First-principles data

compound; functional; remark; ΔE (surface-bond-breaking vs lowest-energy intact configuration) [eV]
2-atom Rh cluster on TiN(111), with a full layer of O in the places of the next N, and H on one O in three; r²SCAN+rVV10; "an idealized termination; this method missed its lab check; reactions weren't searched for, so a lower one may exist"; -2.60
Ti_3 on clean tetragonal W2N(001) (β-Mo2N structure); PBEsol; "the surface is metastable, as it has a lower form; the same calculation in r2SCAN+rVV10 missed its lab check; reactions weren't searched for, so a lower one may exist"; -1.01
a 5-atom Pd cluster on Si(111), with one CH3 on each top Si atom; r²SCAN+rVV10; "this method missed its lab check; reactions weren't searched for, so a lower one may exist"; -6.58
W_6/ZnO(10-10) (wurtzite, bare surface); r²SCAN+rVV10; "this method missed its lab check; reactions weren't searched for, so a lower one may exist"; -2.44
a 5-atom W cluster on monolayer MoS2; r²SCAN+rVV10; "this method missed its lab check; reactions weren't searched for, so a lower one may exist"; -0.63
Ni_4/(2×2)-O/Ru(0001) (θ_O = 0.25 ML, O at hcp sites); r²SCAN+rVV10; "the slab's magnetism may be an artefact; this method missed its lab check; reactions weren't searched for, so a lower one may exist"; -0.47
Al_5 cluster adsorbed on the α-cristobalite SiO2(101) surface at a coverage of 4.9 single silanols/nm²; r²SCAN+rVV10; "this method missed its lab check; reactions weren't searched for, so a lower one may exist"; -0.31
Mo_5/θ-TaN(0001):NH (1 ML, on the next N sites); PBEsol; "an idealized termination; the same calculation in r2SCAN+rVV10 missed its lab check; reactions weren't searched for, so a lower one may exist"; -2.43